Q: What does DFT (PBEsol) give for Au2LiZn4 (space group R-3m, rhombohedral)?
A: The volume is 15.8 Å³/atom.

Task: estimate the TM result for Nb4C3N (space group Cmmm, orthorhombic).
Answer: volume 11.0 Å³/atom

Task: estimate the hybrid DFT (HSE06) result for Ag2CdSiSSe3 (space group Cm, monoclinic) (-1% biaxial strain parallel to (001)).
Answer: volume 24.8 Å³/atom

Q: What does DFT (r2SCAN) give for V3Mo5 (space group P4/mmm, tetragonal) (under 8 GPa)?
A: The volume is 14.2 Å³/atom.